crystal & system & functional & remark & bond length F-C [Å] & height above the adsorbate-free surface's top heavy atom [Å] \\
\hline
clean Cu$_{2}$O(111) & F atom (in C5HF6O2; bonded to C; one of 6 alike) of reacted hexafluoroacetylacetone (enol) (split into C5HF6O2 (on Cu) and H (on O)), surface coverage 0.81 nm⁻² & r2SCAN+rVV10 & another termination may be more stable; the surface is metastable, as it has a lower form; includes a rearrangement of the slab; other products may be lower & 1.34 & 3.0 \\
Si(100)-(2×1), with one NH2 and one H on each dimer, and every NH2 on the same side of the row & F atom (in C4F6; bonded to C; one of 6 alike) of reacted hexafluorobutadiene (turned into C4H4F6N2 (with H4N2 from the slab, on Si)), coverage 0.85 per nm² & r2SCAN+rVV10 & other products may be lower & 1.39 & 1.9 \\